DFT results

When ZrAg$_2$SrSe$_4$ [Cmm2] is calculated with PBE, the hole mass (harmonic mean over directions) is 0.548 m_e, the shear modulus (Hill average) is 11.56 GPa and the Young's modulus (Hill average) is 29.63 GPa. We ran GW (G0W0 from PBEsol) on W$_2$InNaO$_8$ [P2] and found that its computed band gap is 4.6 eV. We ran PET-OMat-S (machine-learned potential) on Pt$_6$HfSi$_6$ [P6/mmm] and found that its lowest optical phonon at the zone centre (negative if imaginary) is -95.21 cm⁻¹. When SnGeO4 [I41/a] is calculated with PBEsol (remark: doubtful), the hole mass (harmonic mean over directions) is 6.787 m_e. When PtWS$_2$Se$_2$ [P3m1] is calculated with r²SCAN+rVV10, the computed band gap is 0.0 eV. We ran optB88-vdW on AgBa3N [P63/mmc] and found that its energy of formation is -0.6 eV per atom. We ran PBE on Y2O3 [R-3c] (-1.6% biaxial strain in the (11-20) plane) and found that its strain normal to the (11-20) plane is 1.306 %. When Hf3V2CN4 [R3m] is calculated with PET-OMat-S (machine-learned potential), the shear modulus (Hill average) is 138.2 GPa, the Young's modulus (Hill average) is 346.7 GPa, the elastic constant C11 is 410.9 GPa, the elastic constant C12 is 149.3 GPa, the elastic constant C13 is 148.9 GPa and the elastic constant C33 is 404.1 GPa. When ordered Sc$_{0.6}$In$_{0.4}$N [I4/mmm] (under uniaxial strain of +1.5% in the [001] direction) is calculated with r2SCAN, the hole mass (harmonic mean over directions) is 0.529 m_e. We ran PBEsol on TaCu [R-3m] and found that its volume is 15 Å³ per atom. Experiment gives Ta2C (hexagonal L'3 type, P63/mmc) a band gap of 0 eV (a metal, no gap). We ran r2SCAN on Ta2C [Fd-3m] and found that its computed band gap is 0.0 eV. We ran PBE on ordered Sn$_{0.5}$Si$_{0.5}$O$_2$ [Cmmm] (at p = 3 GPa) and found that its computed smallest direct gap is 2.084 eV. We ran PBE on B4Ge [R-3m] and found that its density of states within about 0.4 eV of the Fermi level is 0.043 states/eV per atom. When AlScLa$_2$O$_6$ [P4/mmm] is calculated with rSCAN, the hole mass (harmonic mean over directions) is 0.752 m_e. We ran PBE+SOC on ordered Ga$_{1.5}$Al$_{0.5}$O$_3$ [Cm] ((100)-plane biaxial strain: +1%, cell clamped out of plane) and found that its hole mass (harmonic mean over directions) is 3.760 m_e. When ordered Sc$_{0.125}$In$_{0.875}$N [C2/m] (under uniaxial strain of -1% in the [001] direction) is calculated with PBE, the computed band gap is 0.2 eV.